{"formula": "tetragonal rutile SnO2", "case": "-0.8% biaxial strain in the (001) plane", "xc": "PBE+D3(BJ)", "hole effective mass m_h* harmonically averaged over directions [m_0]": 1.425, "ΔE vs. the undeformed cell [meV/atom]": 1.588, "half-trace of the in-plane stress tensor (compression negative) [GPa]": -2.293}